With DFT-r2SCAN, we obtain for YPt4Ga2Al (space group R-3m, rhombohedral) a Pt–Al nearest-neighbor distance of 2.48 Å, a Pt–Ga nearest-neighbor distance of 2.49 Å and an Y–Pt nearest-neighbor distance of 3.06 Å. Calculations on LaNdH2I4 (space group P-6m2) with r²SCAN+rVV10 yield a La–H nearest-neighbor distance of 2.40 Å, a Nd–H nearest-neighbor distance of 2.40 Å, a Nd–I nearest-neighbor distance of 3.22 Å and a La–I nearest-neighbor distance of 3.26 Å. With DFT-r2SCAN, we obtain for Y2Zn5Ge (space group Cmcm, orthorhombic) a Zn–Ge nearest-neighbor distance of 2.46 Å, a NN Zn–Zn separation of 2.47 Å and an Y–Zn nearest-neighbor distance of 3.01 Å. With DFT-r2SCAN, we obtain for WMnAl (space group I4mm, tetragonal) a W–Mn nearest-neighbor distance of 2.49 Å and a Mn–Al nearest-neighbor distance of 2.57 Å. With DFT-r2SCAN, we obtain for BaLa2In3 (space group P4/mmm, tetragonal) a La–In nearest-neighbor distance of 3.39 Å and a Ba–In nearest-neighbor distance of 3.71 Å. Calculations on Li2MnCrO4 (space group C2/c, monoclinic) with r²SCAN+U yield a Mn–O nearest-neighbor distance of 1.91 Å, a Cr–O nearest-neighbor distance of 1.99 Å and a Li–O nearest-neighbor distance of 2.05 Å. Calculations on ordered LiHg0.5Cd0.5I3 (space group R3, rhombohedral) with r²SCAN+rVV10 yield a Hg–I nearest-neighbor distance of 2.75 Å, a Li–I nearest-neighbor distance of 2.82 Å and a Cd–I nearest-neighbor distance of 2.84 Å. Calculations on MgIrPdGa (space group F-43m) with DFT-r2SCAN yield an Ir–Ga nearest-neighbor distance of 2.65 Å and a Mg–Pd nearest-neighbor distance of 2.65 Å. With DFT-r2SCAN, we obtain for YGaSi (space group I4_1md, tetragonal) a Ga–Si nearest-neighbor distance of 2.34 Å and an Y–Ga nearest-neighbor distance of 3.11 Å. With r²SCAN+rVV10, we obtain for CaYBiSe4 (space group P2/m, monoclinic) an Y–Se nearest-neighbor distance of 2.83 Å, a Bi–Se nearest-neighbor distance of 2.93 Å and a Ca–Se nearest-neighbor distance of 2.93 Å. With DFT-r2SCAN, we obtain for RbBiBe2F8 (space group R32, rhombohedral) a Be–F nearest-neighbor distance of 1.47 Å, a Bi–F nearest-neighbor distance of 2.28 Å and a Rb–F nearest-neighbor distance of 2.94 Å. Calculations on TaMnIr2 (space group P4/mmm, tetragonal) with DFT-r2SCAN yield a Mn–Ir nearest-neighbor distance of 2.72 Å and a Ta–Ir nearest-neighbor distance of 2.72 Å. With DFT-r2SCAN, we obtain for TiRhAuZn (space group P4mm, tetragonal) a Ti–Rh nearest-neighbor distance of 2.61 Å, a Rh–Zn nearest-neighbor distance of 2.65 Å and an Au–Zn nearest-neighbor distance of 2.75 Å. Calculations on LiNpClF4 (space group C2/m, monoclinic) with DFT-r2SCAN yield a Li–F nearest-neighbor distance of 1.82 Å, a Np–F nearest-neighbor distance of 2.12 Å and a Np–Cl nearest-neighbor distance of 2.74 Å. Calculations on ScPd6Zn3 (space group P21/m) with DFT-r2SCAN yield a Pd–Zn nearest-neighbor distance of 2.55 Å and a Sc–Pd nearest-neighbor distance of 2.68 Å. With r²SCAN+rVV10, we obtain for Ag8SnTe6 (space group Pmn2_1, orthorhombic) an Ag–Te nearest-neighbor distance of 2.69 Å and a Sn–Te nearest-neighbor distance of 2.70 Å. Calculations on Cr5N6 (space group P6_3/mcm, hexagonal) with DFT-r2SCAN yield a Cr–N nearest-neighbor distance of 1.94 Å. Calculations on Ho2Ni12As7 (space group P-6, hexagonal) with DFT-r2SCAN yield a Ni–As nearest-neighbor distance of 2.25 Å and a Ho–As nearest-neighbor distance of 2.94 Å. Calculations on Ta3Nb4Mo4 (space group C2/m, monoclinic) with DFT-r2SCAN yield a Nb–Mo nearest-neighbor distance of 2.72 Å and a Ta–Mo nearest-neighbor distance of 2.73 Å. With DFT-r2SCAN, we obtain for Ra2Cu2AmNbO8 (space group P4/mmm, tetragonal) a Nb–O nearest-neighbor distance of 1.97 Å, a Cu–O nearest-neighbor distance of 1.99 Å, an Am–O nearest-neighbor distance of 2.46 Å and a Ra–O nearest-neighbor distance of 2.85 Å. With DFT-r2SCAN, we obtain for Gd2Mo2C3 (space group C2/m, monoclinic) a Mo–C nearest-neighbor distance of 2.06 Å and a Gd–C nearest-neighbor distance of 2.47 Å. Calculations on Ce2Hf2O5Se2 (space group I4/mmm, tetragonal) with DFT-r2SCAN yield a Hf–O nearest-neighbor distance of 1.93 Å, a Ce–O nearest-neighbor distance of 2.58 Å and a Ce–Se nearest-neighbor distance of 3.02 Å. With DFT-r2SCAN, we obtain for W2Ru3Os3 (space group Pm, monoclinic) a NN Os–Os separation of 2.68 Å, a Ru–Os nearest-neighbor distance of 2.68 Å and a W–Ru nearest-neighbor distance of 2.69 Å. With DFT-r2SCAN, we obtain for TaPd6Cu (space group P4/mmm, tetragonal) a NN Pd–Pd separation of 2.73 Å, a Ta–Pd nearest-neighbor distance of 2.73 Å and a Pd–Cu nearest-neighbor distance of 2.76 Å. With DFT-r2SCAN, we obtain for Y2MgRh5B2 (space group P4/mbm) a Rh–B nearest-neighbor distance of 2.21 Å, an Y–B nearest-neighbor distance of 2.73 Å and a Mg–Rh nearest-neighbor distance of 2.76 Å. With DFT-r2SCAN, we obtain for K2MoO2(P2O7) (space group C2/c, monoclinic) a P–O nearest-neighbor distance of 1.49 Å, a Mo–O nearest-neighbor distance of 1.70 Å and a K–O nearest-neighbor distance of 2.67 Å. With r²SCAN+rVV10, we obtain for SrPt4Bi12 (space group Im-3, cubic) a Pt–Bi nearest-neighbor distance of 2.78 Å and a Sr–Bi nearest-neighbor distance of 3.71 Å. With r²SCAN+U, we obtain for Ba2NpRuO6 (space group Fm-3m, cubic) a Ru–O nearest-neighbor distance of 2.00 Å, a Np–O nearest-neighbor distance of 2.20 Å and a Ba–O nearest-neighbor distance of 2.97 Å. With DFT-r2SCAN, we obtain for ScCuAg (space group P4/mmm, tetragonal) a NN Cu–Cu separation of 2.75 Å, a Sc–Cu nearest-neighbor distance of 2.77 Å and a Sc–Ag nearest-neighbor distance of 2.78 Å. With DFT-r2SCAN, we obtain for Mg4PtAu3 (space group P4/mmm, tetragonal) a Mg–Pt nearest-neighbor distance of 2.74 Å and a Mg–Au nearest-neighbor distance of 2.83 Å. Calculations on CoW3(PO4)6 (space group R3, rhombohedral) with r²SCAN+U yield a P–O nearest-neighbor distance of 1.47 Å, a W–O nearest-neighbor distance of 1.89 Å and a Co–O nearest-neighbor distance of 2.05 Å. Calculations on Ca2PdPt3Zn4 (space group P-4m2, tetragonal) with DFT-r2SCAN yield a Pt–Zn nearest-neighbor distance of 2.45 Å, a Pd–Zn nearest-neighbor distance of 2.51 Å and a Ca–Zn nearest-neighbor distance of 3.18 Å.